Calculated properties

aqueous oxidation of the Si-Sb bond of SiH2(OH)-SbH2 (a cluster model of antimony-doped silicon) by H2O2 with NH3, explicit solvation +3 H2O, 1 M etchant, components pre-bound, alternative to the lowest path located, stepwise oxidation / ωB97M-V/SMD//B3LYP-D4 (remark: this method missed its lab check) / overall free-energy barrier ΔG‡ (25 °C, largest climb from the reactants or any earlier minimum): 56.4 kJ/mol
NH3-assisted hydrolysis of the Si–N bond in the SiCN cluster model Si(CH3)(NH2)2-NHSiH3 in aqueous solution, 3 additional explicit water molecules, 1 M etchant, associative mechanism / ωB97M-V/SMD//B3LYP-D4 (remark: this method missed its lab check; ωB97M-V's Si-N barriers are far below those from measured etch rates) / overall free-energy barrier ΔG‡ (25 °C, largest climb from the reactants or any earlier minimum): 80.6 kJ/mol / log10 k (Eyring, per bond, k in s⁻¹, 25 °C, 1 M etchant): -1.3 / log_10 of the per-bond second-order Eyring rate constant (M⁻¹ s⁻¹) at 25 °C in the dilute limit: -1.3
the aqueous cleavage of the In-As bond of In(OH)2(H2O)-AsH2 (a cluster model of InAs) by HF, 1 further explicit water, etchant at 1 mol/L, a path on which the metal first binds the new group / ωB97M-V/SMD//B3LYP-D4 (remark: this method missed its lab check; the metal has fewer neighbors than in many solids, so may react far more easily than its film; the metal may hold too few waters; ωB97M-V's barriers on metals are below measured ones) / overall free-energy barrier ΔG‡ (25 °C, largest climb from the reactants or any earlier minimum): 103.6 kJ/mol / log10 k (Eyring, per bond, k in s⁻¹, 25 °C, 1 M etchant): -5.4
the aqueous oxidation of the Si-Si bond of SiH3-SiH3 (a cluster model of silicon) by H2O2, 6 further explicit waters, etchant at 1 mol/L, multistep oxidation / ωB97M-V/C-PCM//B3LYP-D4 (remark: this method missed its lab check) / overall free-energy barrier ΔG‡ (25 °C, largest climb from the reactants or any earlier minimum): 137.8 kJ/mol / log10 k (Eyring, per bond, k in s⁻¹, 25 °C, 1 M etchant): -11.3
aqueous cleavage of the Sn-O bond of Sn(OH)3-OSn(OH)2CH3 (a cluster model of a tin-oxo resist) by F⁻, +3 explicit H₂O, c(etchant) = 1 mol/L, metal first coordinates the entering group, alternative to the most favorable path found / LC-ωPBE-D3(BJ)/SMD//B3LYP-D4 (remark: this method missed its lab check; the metal has fewer neighbors than in many solids, so may react far more easily than its film; the metal may hold too few waters; ωB97M-V's barriers on metals are below measured ones; forms with a further bridge, which can be much lower, were left out) / overall free-energy barrier ΔG‡ (25 °C, largest climb from the reactants or any earlier minimum): 56.9 kJ/mol
NH3-assisted hydrolysis of the In–O bond in the In2O3 cluster model In(OH)2(H2O)-OIn(OH)2(H2O) in aqueous solution, 3 extra explicit H2O, [etchant] = 1 M, hydrolysis pathway / LC-ωPBE-D3(BJ)/SMD//B3LYP-D4 (remark: this method missed its lab check; rough, as its top isn't a saddle; the metal has fewer neighbors than in many solids, so may react far more easily than its film; the metal may hold too few waters; ωB97M-V's barriers on metals are below measured ones; forms with a further bridge, which can be much lower, were left out) / overall free-energy barrier ΔG‡ (25 °C, largest climb from the reactants or any earlier minimum): 31.9 kJ/mol / log10 k (Eyring, per bond, k in s⁻¹, 25 °C, 1 M etchant): 7.2
strained SiO2 etching by H2PO4⁻(aq) (ring cluster Si(OH)2O(SiH2O)2, Si-O bond broken at Si(OH)2-O), 3 additional explicit water molecules, 1 M etchant, associative mechanism / ωB97M-V/SMD//B3LYP-D4 (remark: this method missed its lab check) / overall free-energy barrier ΔG‡ (25 °C, largest climb from the reactants or any earlier minimum): 59.5 kJ/mol / log10 k (Eyring, per bond, k in s⁻¹, 25 °C, 1 M etchant): 2.4 / log_10 of the per-bond second-order Eyring rate constant (M⁻¹ s⁻¹) at 25 °C in the dilute limit: 2.4
wet-etch step in which HCl in water breaks the Zr-O bond of the ZrO2 cluster model Zr(OH)F2-OZr(OH)3, 1 M pre-complexed etchant, +3 explicit H2O, new metal-ligand bond forms first / r²SCAN-D4/SMD//B3LYP-D4 (remark: this method missed its lab check; the metal has fewer neighbors than in many solids, so may react far more easily than its film; the metal may hold too few waters; ωB97M-V's barriers on metals are below measured ones; forms with a further bridge, which can be much lower, were left out) / overall free-energy barrier ΔG‡ (25 °C, largest climb from the reactants or any earlier minimum): 48.1 kJ/mol / log10 of the reaction rate per bond in 1/s from the Eyring equation at 25 °C with the preassociated etchant complex at 1 M: 4.4